Computed values

formula, space group, case, theory, adsorption energy of H by r2SCAN [eV]
(112)-oriented Cu2Cd5 surface, Ibam, slab: large, r²SCAN, -0.03